When an O atom (bonded to 2 In and 2 Zn; 2.89 Å from the defect) at an O vacancy holding one H (charge +1; as H on metal; the missing O was bonded to 3 In; nearest metals In at 2.0 Å, In at 2.3 Å, In at 2.3 Å, Zn at 3.0 Å and In at 3.4 Å) in amorphous In-Zn oxide (In:Zn = 5:1) is calculated with r²SCAN (remark: such values missed their lab check; a learned potential made the glass), the NQCC C_Q for ¹⁷O is -1.99 MHz and the electric-field-gradient (EFG) asymmetry η is 0.54. When a nitrogen-on-oxygen substitution in corundum-type gallium oxide (relaxed off-site N, interstitial–vacancy-like configuration, defect charge +5) is calculated with PBEsol (partly with r2SCAN force constants) + T-matrix (remark: not checked against measurements; the defect's scattering is probably a little low; a charged defect's resonance can depend on the cell's size), the lowest phonon scattering resonance frequency (sharp or broad) from phase-shift analysis is 2.6 THz. We ran r2SCAN+rVV10//rev-vdW-DF2 on the reaction MoO2(acac)2* → MoO(acac)2* + O* on Mo(321) precovered with 1.2 acac per nm² (1.67 nm² cell, acac: acetylacetonate) (remark: the same calculation in rev-vdW-DF2 missed its lab check on clean surfaces' barriers; the saddle has no imaginary mode on a rigid slab; the clean surface was searched harder than the layer; it binds differently on the clean surface) and found that its ΔE_a,app (covered − clean), with gas-phase reference states is 1.00 eV. When a defect pair of a zirconium-on-hafnium substitution and nitrogen at an interstitial site in baddeleyite-type hafnium oxide (charge +2, spin 1/2, about C1 symmetry, nucleus: O with 1 N at 1.36 Å and 3 Hf at 2.24 to 2.43 Å, 1.36 Å from the atom with the most spin) is calculated with r2SCAN on HSE06 geometries, the ¹⁷O nuclear quadrupole coupling e²Qq/h is -11.9 MHz and the spin density integrated over the atom's Voronoi cell is 0.115 electrons. When the band of the rock of CH3 bonded to Si (the 3rd highest in wavenumber of 3 such; one mode per cell) at the reacting site after the step Ge-H* + SiMe3(NMe2) → Ge-SiMe3* + HNMe2 on Ge(100)-(2×1)-H phase with all dimers doubly occupied as H–Ge–Ge–H (cell area 1.3 nm²) is calculated with rev-vdW-DF2 (remark: not checked against measurements; the product may have lower forms), the out-of-plane IR intensity per cell is 0.0 km/mol. We ran HSE06 on r2SCAN geometries on GaAlAs2 (P-4m2) with Mg on 6.25% of the Al sites (6.8×10²⁰ cm⁻³) (ordered alloy, periodic array of neutral dopants, at the undoped r2SCAN lattice, no spin-orbit coupling) (remark: this method missed its lab check) and found that its optical band gap widening is 0.197 eV, its hole optical mass is 0.483 m_0 and its ω_p (unscreened) is 1.40 eV. We ran RPBE//rev-vdW-DF2 on Si3H8* → SiH3SiHSiH3* + H* on Cl-precovered, Si-terminated tetragonal WSi2(112) (8.0 Cl/nm²) (surface cell area 1.24 nm²) (remark: the layer has a lower arrangement that the search missed; the surface itself rearranges; counts from the reactant's rearranged layer; the top may be too high, as its layer is in a higher form than the reactant's; may include a further rebuilding of the surface) and found that its apparent activation barrier, referenced to the gas-phase reactant is 2.66 eV and its ΔE_a,app (covered − clean), with gas-phase reference states is 1.96 eV. We ran r2SCAN+rVV10 on a 3-layer stack of α-In2Se3-type In2S3 (fourfold side up) in AcBbA BaCcB CbAaC stacking (sites lettered from the bottom, anions in capitals) (remark: rough, as the gap is nearly or fully closed) and found that its interlayer gap d between layers 1 and 2 from the bottom, measured between facing atomic planes is 3.016 angstrom and its interlayer gap d between layers 2 and 3 from the bottom, measured between facing atomic planes is 3.019 angstrom. When a calcium-on-ruthenium substitution in RuTi (space group Pm-3m) (Δμ_i ≤ 0 and vacancy E_f ≥ 0 as the only bounds on the rich limits, no limits from other compounds) is calculated with PBEsol on r2SCAN geometries (remark: not checked against measurements; may not be converged with the cell's size), the heat of solution of bulk calcium at the Ru-rich limit is 4.53 eV and the heat of solution of bulk calcium at the Ti-rich limit is 3.02 eV. When a defect pair of a beryllium-on-gallium substitution and a manganese-on-gallium substitution in wurtzite gallium nitride (space group P6_3mc) (charge -1, spin 2, about Cs symmetry, nucleus: Mn with 4 N at 1.92 to 2.04 Å, part of the defect and with the most spin) is calculated with DD-PBE0 on HSE06 geometries, the spin density integrated over the atom's Voronoi cell is 3.784 electrons. When the reaction OH* + tBuOH → OtBu* + H2O (surface group's replacement) on hydroxylated hexagonal La2O3(0001), with 10.0 OH per nm² (1.20 nm² cell) is calculated with r2SCAN+rVV10 (remark: the product isn't quite the equation's), the ZPE correction to the reaction energy, separated reactants → separated products is -0.06 eV. We ran r²SCAN on Ni_Si at the C-core Lomer edge dislocation in silicon carbide (SiC) (space group F-43m) (Burgers vector 1/2⟨110⟩, line along ⟨110⟩, glide plane (001), core structure: 5/7 ring, one defect per 12.3 Å of line) (remark: this method missed its lab check in Si; the crystal between the cell's cores is strongly sheared) and found that its binding energy to the dislocation in charge state -1 (positive = attractive) is 1.03 eV, its binding energy to the dislocation in charge state +1 (positive = attractive) is 1.63 eV and its binding energy to the dislocation in charge state 0 (positive = attractive) is 1.21 eV. We ran r2SCAN+rVV10 on the band of the umbrella of CH3 bonded to C (4 modes per cell) at the reacting site after the step Si-H* + Ir(acac)3 → Si-Ir(acac)2* + Hacac on Si(100)-(2×1)-H phase with all dimers doubly occupied as H–Si–Si–H (cell area 1.2 nm²) (remark: the product may have lower forms) and found that its intensity-weighted band center in the harmonic approximation is 1374 cm-1. When SiH4* → SiH3* + H* on Br-precovered, Si-terminated tetragonal MoSi2(112) (6.5 Br/nm²) (surface cell area 1.24 nm²) is calculated with harmonic transition-state theory on RPBE//rev-vdW-DF2 (remark: the layer has a lower arrangement that the search missed; the surface itself rearranges; the layer rearranges into a higher form than its reference, and a lower one may exist), the base-10 logarithm of the reaction probability per incident gas molecule at 300 °C, if not blocked by the layer is -15.4. We ran r²SCAN on an O vacancy with added N near the interface of amorphous HfO2 on amorphous SiO2 (model 2) (0.3 Å into the amorphous HfO2 from interface 1) (remark: one site in one model; not checked against measurements) and found that its E_b(N) at constant q = +1 (vs. free N atom, E_b > 0 means bound) is 5.04 eV, its E_b(N) at constant q = 0 (vs. free N atom, E_b > 0 means bound) is 5.62 eV and its E_b(N) at E_F = E_C of a-HfO2 (vs. free N atom, E_b > 0 means bound) is 8.29 eV. When the etch reaction CuI(s) + CH4(g) → Cu(CH3)(g) + HI(g) of bulk crystalline CuI (space group F-43m) is calculated with rev-vdW-DF2//r2SCAN+rVV10 (remark: only r2SCAN+rVV10 has a lab check's verdict), the ΔE_overall per atom removed is 3.94 eV. When an In atom (neighbours O at 2.08, 2.09, 2.14 and 2.19 Å; H at 1.83 Å; nearest metal In at 3.29 Å; 1.83 Å from the defect) at two interstitial H from a split H2 (charge 0; as one H on metal and a hydroxyl; the metals nearest to either H are In at 1.8 Å, Ga at 2.6 Å, In at 2.7 Å, In at 2.7 Å and In at 2.8 Å) in a-In-Ga-O (cation ratio In:Ga = 2:1) is calculated with HSE06 on r2SCAN geometries (remark: such values missed their lab check, which had only other elements; a learned potential made the glass), the ¹¹⁵In NMR quadrupolar coupling parameter C_Q is 259 MHz and the electric-field-gradient (EFG) asymmetry η is 0.45. When TaF5(ads) → TaF4(ads) + F(ads) on TaSi2(10-12) (Si termination, Si precoverage 11.8 nm⁻²) (surface cell area 1.53 nm²) is calculated with harmonic transition-state theory on optB88-vdW//rev-vdW-DF2 (remark: the same calculation in rev-vdW-DF2 missed its lab check on clean surfaces' barriers; may be too fast, as any rise to the separated fragments isn't counted), the decadic logarithm of the forward rate coefficient in s⁻¹ at 200 °C is 9.7, the decadic logarithm of the forward rate coefficient in s⁻¹ at 300 °C is 10.1, the decadic logarithm of the forward rate coefficient in s⁻¹ at 400 °C is 10.3 and the log10 of the reactive sticking probability at 300 °C is 0.0. When gaseous TeO2Cl (name: chlorodioxotellurium) is calculated with binary-encounter-Bethe (BEB) theory on G0W0 levels//ωB97X-D3(BJ) (remark: not checked against measurements), the total cross section for ionization by electron impact at 12 eV is 0.121 Å², the total cross section for ionization by electron impact at 15 eV is 1.18 Å², the total cross section for ionization by electron impact at 20 eV is 3.53 Å², the total cross section for ionization by electron impact at 30 eV is 6.83 Å², the total cross section for ionization by electron impact at 50 eV is 9.75 Å² and the total cross section for ionization by electron impact at 70 eV is 10.5 Å². We ran transition-state theory on RPBE with r2SCAN+rVV10's prefactor on a single Co adatom on Ta(110) with Ru in a quarter of its top layer (remark: not checked against measurements; the added element's arrangement is assumed) and found that its hopping rate per path in the easiest direction at 25 °C is 150 s⁻¹, its hopping rate per path in the easiest direction at 100 °C is 18000 s⁻¹, its hopping rate per path in the easiest direction at 250 °C is 4.3e+06 s⁻¹ and its hopping rate per path in the easiest direction at 400 °C is 9.1e+07 s⁻¹. We ran r2SCAN with semicore states on an In atom (bonded to 5 O at 2.03 to 2.33 Å) in a-In–Ga–Zn–O with cation ratio In:Ga:Zn = 5:1:3 (defect-free, melt-quenched sample 5) (remark: such values missed their lab check, which had only other elements; a learned potential made the glass) and found that its ¹¹⁵In NMR quadrupolar coupling parameter C_Q is 259 MHz. We ran HSE06 on an yttrium-on-titanium substitution in anatase titanium dioxide (N↑ − N↓ equivalent to 2 μB at q = +1 and 1 μB at q = 0) (remark: the same atoms are lower as another defect; the host also self-traps holes; such energies were too low in their lab check) and found that its vertical hole photoionization energy of the defect in charge state +1 is 2.44 eV. We ran HISS on an extra hydrogen atom in an interstitial position near the (001) Si/SiO2 boundary (atomistic model 2) (7.0 Å from interface 2 into the Si, q = +1: bonded to 2 Si, q = -1: bonded to 1 Si) (remark: one site in one model; a metastable level in HSE06; the same calculation in HSE06 missed its lab check) and found that its E(+1/0) − E_V, with E_V of Si is 1.11 eV. We ran TASK on r2SCAN geometries on P4̅m2 InAlP2 with Ge at 1.4×10²¹ cm⁻³ on 6.25% of P sites (atomically ordered alloy, neutral dopants on a regular lattice, r2SCAN cell of the dopant-free crystal, SOC off) (remark: not checked against measurements; its carriers are neither clearly free nor bound; the valence band edge is ill-defined) and found that its ΔE on doping, lowest split VBM level (minority spin) is -0.581 eV, its spectral weight of the lowest minority-spin level formed by the splitting of the top of the valence band is 8 %, its ΔE on doping, 2nd-lowest split VBM level (minority spin) is -0.334 eV, its spectral weight of the second-lowest VBM-derived level (minority spin) is 20 %, its doping shift of the third-lowest component of the split valence band edge, minority spin is 0.289 eV and its weight in the minority-spin spectral function of the third-lowest split valence-band-edge level is 41 %.